Cd3Se5TeZn3 (space group P3m1), Au_Zn (site 2 of 3), 1 in 12 by PBEsol (remark: doubtful) => net spin magnetization integrated over the cell 0.361 μ_B, largest on-site spin moment 0.063 μ_B
FeGe5N6O3 (space group P1), far pair by PBEsol => net spin magnetization integrated over the cell 8 μ_B, largest on-site spin moment 2.802 μ_B, defect pairing energy (negative when pairing is favourable) -0.080 eV
Mn3RhTe8, neutral Va_Mn in a sheet, 36-atom cell by HISS => net spin magnetization integrated over the cell 22.25 μ_B, largest on-site spin moment 3.936 μ_B
O3W (space group P-421m), Bi_W, 25% Bi by PBEsol (remark: doubtful) => net spin magnetization integrated over the cell 0.245 μ_B, largest on-site spin moment 0.050 μ_B
MoO3-II (space group P21/m), Bi_Mo, 25% Bi by PBEsol+SOC => net spin magnetization integrated over the cell 1 μ_B, maximum absolute m_orb over all atomic sites 0.007 μ_B
Hf2ZrTi2S10 (space group P3m1), Br substituting for S (site 8 of 10), 1 in 30 by LAK (remark: doubtful: the moment doesn't fit the electron count, so bands are partly filled on this k-mesh) => net spin magnetization integrated over the cell 0.600 μ_B, largest on-site spin moment 0.083 μ_B
Cd3S3Te4Zn4 (space group R3m), Bi_Te (next to 1 Cd and 3 Zn), 1 in 12 by BEEF-vdW (remark: doubtful) => net spin magnetization integrated over the cell 0.214 μ_B, largest on-site spin moment 0.048 μ_B
Li3SSe3Ta (space group R3m), neutral F_i, 32-atom cell by PBEsol (remark: doubtful: the moment doesn't fit the electron count, so bands are partly filled on this k-mesh) => net spin magnetization integrated over the cell 0.750 μ_B, largest on-site spin moment 0.153 μ_B
ordered chalcopyrite ZnSnP2, Er substituting for Sn, 1 in 8 by r2SCAN (remark: doubtful) => net spin magnetization integrated over the cell 3.005 μ_B, largest on-site spin moment 2.899 μ_B
Ba2O7V2 (space group P-1), Mo_V (5-fold site), 1 in 8 by BLYP => net spin magnetization integrated over the cell 1 μ_B, largest on-site spin moment 0.644 μ_B
monoclinic O4WZn, Ni_Zn, 1 in 4 by PBEsol => net spin magnetization integrated over the cell 2 μ_B, largest on-site spin moment 1.536 μ_B
Cu3Au-type Cu3Pd, Co_Pd, 1 in 8 by PBEsol (remark: doubtful) => net spin magnetization integrated over the cell 1.526 μ_B
La2MoO12Te3 (space group Pnma), Sb_Te (6-fold site), 1 in 12 by PBEsol => net spin magnetization integrated over the cell 1 μ_B
ordered In0.75Ga0.25P (space group R3m), Pb_In (site 2 of 6), 1 in 18 by PBEsol (remark: doubtful) => net spin magnetization integrated over the cell 0.462 μ_B, largest on-site spin moment 0.054 μ_B
triple perovskite Ba3CoO9Ta2, Sn_Ta, 1 in 4 by BEEF-vdW => net spin magnetization integrated over the cell 7 μ_B, largest on-site spin moment 2.809 μ_B
Mn2O6SnZn (space group R3), neutral Va_Mn (site 1 of 2), 40-atom cell by r2SCAN => net spin magnetization integrated over the cell 25 μ_B, largest on-site spin moment 3.930 μ_B
GaInO4Zn (space group R3m), Nb_In, 1 in 4 by WC (remark: doubtful: the moment doesn't fit the electron count, so bands are partly filled on this k-mesh) => net spin magnetization integrated over the cell 1.313 μ_B, largest on-site spin moment 1.006 μ_B
TiBiSe2 (space group P-6m2), neutral Bi vacancy, 36-atom cell by LDA (remark: doubtful) => net spin magnetization integrated over the cell 2.938 μ_B
BaF6Os (space group R-3m), K_Ba, 1 in 4 by r²SCAN+D3(BJ)-ATM => net spin magnetization integrated over the cell 9 μ_B, largest on-site spin moment 1.330 μ_B
As7Ga2In5 (space group R3m), neutral Va_Ga (site 2 of 2), 42-atom cell by r2SCAN (remark: doubtful: the moment doesn't fit the electron count, so bands are partly filled on this k-mesh) => net spin magnetization integrated over the cell 1.222 μ_B, largest on-site spin moment 0.246 μ_B
KPZn (space group P63/mmc), Sn_P, 1 in 8 by GAM (remark: doubtful: the moment doesn't fit the electron count, so bands are partly filled on this k-mesh) => net spin magnetization integrated over the cell 0.556 μ_B, largest on-site spin moment 0.132 μ_B
LuCuO2 (space group P63/mmc), neutral Cu-on-Lu antisite, 32-atom cell by r2SCAN => net spin magnetization integrated over the cell 2 μ_B, largest on-site spin moment 0.788 μ_B
Cr3Fe2MgO8 (space group R3m), neutral Va_O (next to 2 Cr and 2 Fe), 28-atom cell by HISS => net spin magnetization integrated over the cell 16 μ_B, largest on-site spin moment 4.048 μ_B
AuHgRbS2 (space group P-1), N_S, 1 in 12 by PBEsol => net spin magnetization integrated over the cell 1 μ_B, largest on-site spin moment 0.400 μ_B
BaMnO4Sr (space group I4mm), La_Sr, 1 in 4 by r²SCAN+rVV10 => net spin magnetization integrated over the cell 1 μ_B, largest on-site spin moment 3.031 μ_B
As2Cu3Fr3 (space group R-3m), neutral Va_As, 32-atom cell by r²SCAN+rVV10 => net spin magnetization integrated over the cell 1 μ_B, largest on-site spin moment 0.052 μ_B
BaGeO5Zr (space group C2/c), Al_Ge, 1 in 4 by r²SCAN+rVV10 => net spin magnetization integrated over the cell 1 μ_B, largest on-site spin moment 0.513 μ_B
AgInTe4Zn2 (space group I-42m), Pb_In, 1 in 4 by DD-RSH-CAM (remark: doubtful) => net spin magnetization integrated over the cell 1 μ_B
rock salt CrN, Mg_Cr, 1 in 16 by PBEsol (remark: not the ground state; doubtful) => net spin magnetization integrated over the cell 28.16 μ_B
Sr2Bi2O5 (space group P21/m), Ge substituting for Bi (site 2 of 2), 1 in 8 by optB88-vdW => net spin magnetization integrated over the cell 1 μ_B, largest on-site spin moment 0.405 μ_B
thortveitite-type O7Sc2Si2, Ta_Sc, 1 in 6 by r2SCAN => net spin magnetization integrated over the cell 2 μ_B
In2GaTeSe2 (space group P3m1), Si substituting for Ga (next to 1 In and 3 Se), 16.7% Si by HSE06+D3(BJ) (remark: doubtful) => net spin magnetization integrated over the cell 0.500 μ_B, largest on-site spin moment 0.059 μ_B